DFT results

When Mg4Ag3 (I4/mmm, tetragonal) is calculated with AM05 (remark: doubtful: it includes the strain energy of another functional's geometry), the E_f is -0.21 eV atom⁻¹.